Computed values

compound  space group  theory  formation energy [eV per atom]
Ca$_{5}$Ni$_{3}$  I4/mcm  revTPSS  0.1
HgSbP  P3m1  r²SCAN+D4  0.1